| formula | space group | case | method | remark | ⁷³Ge Fermi contact hyperfine interaction [MHz] | ⁷³Ge anisotropic hf coupling A_aniso (A∥ = A_iso + 2A_aniso) [MHz] |
|---|---|---|---|---|---|---|
| diamond-cubic Ge | Fd-3m | Co on Ge's site, at the measured lattice, charge -1, spin 1, about C3v symmetry, nucleus: Ge with 1 Co at 2.36 Å and 3 Ge at 2.43 to 2.47 Å, 2.36 Å from the atom with the most spin, mean of 3 alike | DD-PBE0 on HSE06 geometries | a mean over unlike nuclei or directions; sensitive to the k-mesh; the isotropic part lacks core polarization | -16.2 | -0.37 |